Computed values

1. LaPd5P [P4/mmm]: HSE (remark: without LO-TO splitting) highest zone-center phonon frequency 281 cm⁻¹